r2SCAN+rVV10 run on wurtzite CoO(0001) with 5.7 bridging OH per nm² (a model of cobalt's native oxide), reaction Ru(EtCp)2 → C14H17Ru* + H* (by C-H scission, and then H2O leaves to the gas; Ru(EtCp)2 = bis(ethylcyclopentadienyl)ruthenium) at a full inhibitor layer of (dimethylamino)trimethylsilane (bound by SiMe3(NMe2) + H* → SiC3H9* + C2H7N; 2.8 per nm²), less one molecule per cell,, 1.40 nm² cell finished: d(H–O) of the reacting pair at the TS = 1.22 Å, d(C–Co) of the reacting pair at the TS = 2.14 Å, d(C–H) of the reacting pair at the TS = 1.42 Å, d(O–Co) of the reacting pair at the TS = 2.79 Å